According to rev-vdW-DF2, Hf2 Mg1 N2 S2 (R-3m) has an E_form of -1.78 eV per atom.
At the rev-vdW-DF2 level, Cd1 S2 Ta1 (P6_3/mmc) shows an E_form of -0.84 eV per atom.
At the r2SCAN meta-GGA level, Rh3 Sb1 Sn2 (P-62m) shows an E_form of -0.44 eV per atom.
At the r2SCAN+rVV10 level, Ag1 Au3 Rb3 (Cmcm) shows an E_form of -0.21 eV per atom.
According to r2SCANh, magnesium wolframate (C2) has an E_form of -2.60 eV per atom. Experimentally, MgWO4 (P2/c) has a formation enthalpy of -366.3 kcal/mol (298 K).
According to r2SCAN meta-GGA, Zr3Pt4Sb4 (I-42m) has an E_form of -1.02 eV per atom.
At the r2SCAN+rVV10 level, S2 Sc1 Tl1 (P6_3/mmc) shows an E_form of -1.61 eV per atom.
According to r2SCAN meta-GGA, lanthanum orthoborate (Cmcm) has an E_form of -3.30 eV per atom.
According to r2SCAN meta-GGA, Al1 C1 Mg2 (R-3m) has an E_form of -0.05 eV per atom.
According to r2SCAN meta-GGA, O4 Ta1 Ti1 (P2_1/c) has an E_form of -3.14 eV per atom.
According to r2SCAN+rVV10, F1 O4 Pb1 Re1 (P-1) has an E_form of -1.90 eV per atom.
At the r2SCAN meta-GGA level, P3 Re1 (Pnma) shows an E_form of -0.41 eV per atom.
At the r2SCAN meta-GGA level, Ga1 I2 Pd5 (I4/mmm) shows an E_form of -0.36 eV per atom.
According to r2SCAN+rVV10, molybdomenite (lead(II) selenite) has an E_form of -1.16 eV per atom. As measured, it has a formation enthalpy of -127.3 kcal/mol (298 K).
At the r2SCAN meta-GGA level, Ba2MoO4 (I4/mmm) shows an E_form of -2.71 eV per atom.
According to r2SCAN meta-GGA, Mg1 O3 Pt1 (P2_1/c) has an E_form of -1.55 eV per atom.
According to r2SCAN+rVV10, Bi6 Li1 Na1 Pb1 Sn1 (R3m) has an E_form of -0.10 eV per atom.
At the HSE06 hybrid DFT level, Cu2 Li1 S4 Ta1 (P-42m) shows an E_form of -0.94 eV per atom.
At the r2SCAN meta-GGA level, Cr1 Ge2 Ta4 V5 (Amm2) shows an E_form of -0.27 eV per atom.
At the r2SCAN+rVV10 level, LiSrBeSi (Cmcm) shows an E_form of -0.07 eV per atom.
At the r2SCAN+rVV10 level, FeTeSe (Pmn21) shows an E_form of -0.20 eV per atom.
At the DFT (PBEsol) level, Cd4InO5 (I4/m) shows an E_form of -1.10 eV per atom.
According to r2SCAN meta-GGA, B2 Ca1 O6 Si1 (R-3) has an E_form of -2.90 eV per atom.
At the r2SCAN+rVV10 level, (CO2)(BF3)2 (P-1) shows an E_form of -2.56 eV per atom.
According to r2SCAN meta-GGA, Cl7 Cs1 Na2 Sn2 (Fmm2) has an E_form of -1.66 eV per atom.
According to r2SCAN meta-GGA, zirconium monosilicide (I4_1/amd) has an E_form of -0.97 eV per atom. As measured, ZrSi (phase not stated) has a formation enthalpy of -147.8 kJ/mol, or -0.7659 eV/atom.
At the r2SCAN meta-GGA level, Al1 F5 Sn1 (P2_12_12_1) shows an E_form of -3.23 eV per atom.
According to r2SCAN+rVV10, TlBi (P63/mmc) has an E_form of 0.00 eV per atom.
At the HSE06 hybrid DFT level, MgB7 (Imma) shows an E_form of -0.15 eV per atom.
According to r2SCAN+rVV10, C8 Cl4 Mo2 N1 O2 (Amm2) has an E_form of -0.67 eV per atom.
According to r2SCAN meta-GGA, Hf1 Sn1 Ta2 (P4_2/mmc) has an E_form of -0.08 eV per atom.
At the r2SCAN meta-GGA level, F4 Mg15 N1 O14 Ti2 (Pm) shows an E_form of -3.03 eV per atom.